{"formula": "Si(111) capped by a monolayer of H, one on each topmost Si", "case": "etch step (*Si)3SiH + HF(g) + NH3(g) → (*Si)3SiF + H2(g) + NH3(g) (HF replacing H, with NH3 as the proton's relay), in-plane supercell area: 1.15 nm2", "xc": "r2SCAN+rVV10", "Si-F distance at the transition state (a bond that the reaction forms) [Å]": 1.75, "N-H distance at the transition state (a bond that the reaction forms) [Å]": 1.04, "H-H distance at the transition state (a bond that the reaction forms) [Å]": 1.68, "F-H distance at the transition state (a bond that the reaction breaks) [Å]": 1.71, "N-H distance at the transition state (a bond that the reaction breaks) [Å]": 1.04, "Si-H distance at the transition state (a bond that the reaction breaks) [Å]": 1.58}
{"formula": "amorphous SiO2 surface with an OH density of 4.1 nm⁻²", "case": "etch step (*O)3Si(OH) + HF(g) → (*O)3SiF + H2O(g) (HF replacing OH), starting geometry around one Si atom: Si-O bonds of 1.60, 1.63, 1.64 and 1.64 Å, in a cell of 1.45 nm²", "xc": "r2SCAN+rVV10", "remark": "one patch of a glass that a learned potential made; one site of one small amorphous model; the surface is metastable, as it has a lower form", "Si-F distance at the transition state (a bond that the reaction forms) [Å]": 2.02, "O-H distance at the transition state (a bond that the reaction forms) [Å]": 1.12, "F-H distance at the transition state (a bond that the reaction breaks) [Å]": 1.25, "Si-O distance at the transition state (a bond that the reaction breaks) [Å]": 1.77, "lower bound on the transition state's imaginary frequency [cm-1]": 612}